At the r²SCAN level, neutral V_O (site 2 of 3) in Sr2HfSnO6 (#14) (supercell size: 40 atoms, reference: pure elements) shows a formation enthalpy of 5.2 eV.

According to r2SCAN+SOC, TaNb3W3Mo (R3m) has a DOS within ~0.4 eV of E_F of 0.727 states/eV per atom.

According to PBEsol+D3(BJ), K2InGaTe4 (#82) (remark: doubtful: it relaxed to a cell whose proportions differ from the given one's by over 8%) has a computed VBM–CBM gap of 1.1 eV.

At the PBEsol+D3(BJ) level, a neutral Cu interstitial in BaAlGeF (P4/nmm) (32-atom cell) (remark: doubtful) shows a net μ_spin per cell of 0.004 μ_B and a maximum local spin moment of 0.000 μ_B.

According to GGA-PBEsol, Sc6CN2 (#12) has a lowest zone-center optical phonon frequency (negative if imaginary) of 173.8 1/cm.

At the r²SCAN level, a (11-20)-oriented surface of Ta4CN3 (#187) (thickness t = 5.9 Å) shows a surface energy per unit area of 3.2 J/m^2.

According to optB88-vdW, Ca2Ru2O7 (#227) has a DOS within ~0.4 eV of E_F of 0.688 states/eV per atom.

According to HSE, the (100) surface of CdHg4Te5 (Imm2) (4.6 Å film) has a valence band maximum below the vacuum level of 5.5 eV.